DFT results

According to r2SCAN, Zr2Ni4GaAl (P-3m1) has a V$_{zz}$(Zr) of -6.06 ×10²¹ V/m², a Zr quadrupolar asymmetry parameter η$_Q$ of 0.00, a magnitude of C$_Q$(Zr) of 25.8 MHz, a highest Zr NQR frequency of 7.73 MHz, a V$_{zz}$(Ga) of 10.8 ×10²¹ V/m² and a Ga quadrupolar asymmetry parameter η$_Q$ of 0.00.

At the r2SCAN level, Y$_2$IrGa$_3$ (P6$_3$/mmc) shows a free-carrier plasma energy without interband screening of 2.05 eV, a smallest principal value of unscreened ħω_p of 1.86 eV, an energy of the lowest-lying plasmon of 15.08 eV, a total solar absorptance of an opaque surface of 49 %, a visible light transmission (VLT) through a 10 nm film of 22 % and a hyperbolic window width of 0.00 eV.

At the r2SCAN level, LaNi$_2$Cu$_2$ (I4/mmm) shows a 5d orbital population per La atom (occupied states) of 2.4, an occupied La 5d band center relative to the Fermi level of -2.59 eV, a 4f orbital population per La atom (occupied states) of 0.2, an occupied La 4f band center relative to the Fermi level of -1.76 eV, a 3d orbital population per Ni atom (occupied states) of 8.9 and an occupied Ni 3d band center relative to the Fermi level of -1.64 eV.

According to r2SCAN+rVV10, C$_{22}$H$_{20}$F$_4$I$_2$N$_4$O$_2$ (P$\bar{1}$) has a V$_{zz}$(O) of -14.0 ×10²¹ V/m², an O quadrupolar asymmetry parameter η$_Q$ of 0.42, a magnitude of C$_Q$(O) of 8.68 MHz, a highest O NQR frequency of 2.52 MHz, a V$_{zz}$(I) of 133 ×10²¹ V/m² and an I quadrupolar asymmetry parameter η$_Q$ of 0.07.